DFT results

formula & space group & functional & result \\
\hline
orthorhombic Ca2In3Ge2 & Cmmm, No. 65 & r²SCAN & Drude plasma frequency 5.45 eV; vF,rms 8.72 ×10⁵ m/s; electrical resistivity times electron MFP 15.2 ×10⁻¹⁶ Ω m²; lowest free-carrier plasma energy 4.89 eV; largest principal value of ωp 6.05 eV; best-axis ρλ 13.0 ×10⁻¹⁶ Ω m² \\
orthorhombic CaMo2O4 & Pmmn, No. 59 & r²SCAN+U & electron density-of-states effective mass 0.92 m_e; effective density of states at the conduction band edge at 300 K 2.2e+19 cm⁻³; energy offset of the next same-spin conduction band 0.26 eV; effective mass (holes) 4.7 m_e; hole DOS effective mass 7.5 m_e; effective valence band density of states (300 K) 5.1e+20 cm⁻³ \\
rhombohedral ordered TlIn0.5Ga0.5Br3 & R-3, No. 148 & r²SCAN+rVV10 & formation energy from the elements -0.87 eV/atom \\
tetragonal In8As & I4/mmm, No. 139 & r²SCAN & reflectance (λ = 450 nm) 81 %; reflectance (λ = 550 nm) 84 %; reflectance (λ = 633 nm) 83 %; reflectance (λ = 650 nm) 83 % \\